| Crystal | Symmetry | Case | Functional | Mean radial displacement of the defect's first coordination shell (positive outward) [angstrom] | Largest host-atom relaxation distance [angstrom] |
|---|---|---|---|---|---|
| NpNi$_{2}$Si$_{2}$ | I4/mmm | neutral $\mathrm{V_{Ni}}$ center, simulation box of 40 atoms | PBEsol | -0.186 | 0.186 |
| Hf4C2SiGe | P-6m2 | neutral Si vacancy, 32-atom cell | r²SCAN | -0.021 | 0.112 |